According to rev-vdW-DF2, Fe substituting for Ga in Nb2GaC MAX phase (space group P63/mmc) (12.5% Fe) has a density of electronic states g(E) within roughly 0.4 eV on either side of the Fermi level of 0.430 states/eV per atom, a spin polarization near EF of -2.99 % and a largest atomic spin magnetic moment of 2.520 μB.

According to r²SCAN+rVV10, a neutral Te-on-Mo antisite (site 3 of 4) in Mo4SSeTe6 (space group Cm) (24-atom cell, from the pure elements) has an energy of formation of 3.8 eV.